Calculated properties

We ran r2SCAN on CsCo$_2$H$_4$ [F$\bar{4}$3m] and found that its magnetic moment is 0.00 μB/atom.
We ran PBE on Ni3O5 [C2/c] and found that its formation energy is -0.71 eV/atom.